RbLiH<sub>2</sub>Br<sub>4</sub> (space group I222) / PET-MAD-S 1.6 (machine-learned potential) / Hill shear modulus: 6.09 GPa / Young's modulus (Voigt–Reuss–Hill average): 15.68 GPa / largest normal-mode wavenumber at the simulation cell's Brillouin-zone center: 834.1 cm^-1 / Voigt-Reuss-Hill Poisson ratio ν<sub>VRH</sub>: 0.287 / longitudinal sound velocity v<sub>l</sub> (polycrystalline): 2.546 km s⁻¹ / transverse wave speed c<sub>T</sub> in a polycrystalline solid: 1.392 km s⁻¹
BaTeS<sub>3</sub> (space group Pnma), substitutional Sr impurity at the Ba site (SrBa), 12.5% Sr substitution / HSE06 / calculated largest energy gap near the Fermi level: 2.733 eV / calculated electronic gap between occupied and empty levels: 2.733 eV
(100)-oriented IrPt<sub>4</sub>Pd<sub>3</sub> surface (space group I4/mmm), 3.9 Å thin film / HSE06 (remark: doubtful) / density of electronic states g(E) within roughly 0.2 eV on either side of the Fermi level: 0.983 states/eV per atom
A15 Mo<sub>3</sub>Ge / BLYP / density of electronic states g(E) within roughly 0.4 eV on either side of the Fermi level: 0.519 states/eV per atom
Nb<sub>2</sub>RuPd<sub>5</sub> (space group Pbam), neutral O interstitial defect (O<sub>i</sub>), 32-atom supercell / r²SCAN / density of electronic states g(E) within roughly 0.4 eV on either side of the Fermi level: 0.454 states/eV per atom
MnPd<sub>3</sub>Al<sub>4</sub> (space group P4/mmm) / MACE-MPA-0 (machine-learned potential) / formation enthalpy: -0.72 eV atom⁻¹
W<sub>2</sub>S<sub>2</sub>SeTe (space group P3m1), neutral vacancy on the S sublattice (VS) (site 2 of 4), 36-atom supercell / LDA / calculated electronic gap between occupied and empty levels: 0.026 eV
(110)-oriented TiMnIrSn surface (space group F-43m), 8.7 Å thin film / LDA / calculated electronic band gap: 0.00 eV
(110)-oriented VRuRhZn surface (space group F-43m), 4.2 Å thin film / PBEsol / surface energy σ: 2.33 J/m²
Ti2Pt3 (space group Cmcm), (010) surface, 9.5 Å film / PBEsol / calculated electronic band gap: 0.00 eV
W5Ag3 (space group Immm), (010) surface, 11.3 Å film / HSE06 / density of electronic states g(E) within roughly 0.2 eV on either side of the Fermi level: 0.662 states/eV per atom
(010)-oriented Au<sub>4</sub>ZnGe surface (space group Fddd), 4.5 Å thin film / vdW-DF2 (remark: doubtful: it includes the strain energy of another functional's geometry) / surface energy σ: 0.13 J/m²
Sn<sub>4</sub>S<sub>4</sub>Se<sub>3</sub>Te (space group Cm), substitutional Ga impurity at the Sn site (GaSn) (site 3 of 3), substituted fraction x = 1/8 / r²SCAN / cell length a: 12.82 angstrom / cell length b: 7.649 angstrom / c lattice constant: 7.540 angstrom / mean distance between the dopant and its 6 nearest neighbours: 2.566 angstrom / relative change in volume per atom: -2.434 %
Cu<sub>2</sub>HgSnS<sub>4</sub> (space group I-42m), substitutional Se impurity at the Sn site (SeSn), substituted fraction x = 1/5 / rMS-RPBEl (remark: doubtful: it includes the strain energy of another functional's geometry) / substitution energy: 2.62 eV
(100)-oriented MgCd<sub>2</sub>O<sub>3</sub> surface (space group Cmc2<sub>1</sub>), 5.3 Å thin film / r2SCAN+D3(BJ) / E<sub>vac</sub> − E<sub>CBM</sub>: 4.06 eV
Mg<sub>6</sub>AuBi<sub>2</sub> (space group P-62m), neutral Mg on the Bi site (MgBi), 27-atom supercell / HSE06 / density of electronic states g(E) within roughly 0.4 eV on either side of the Fermi level: 0.238 states/eV per atom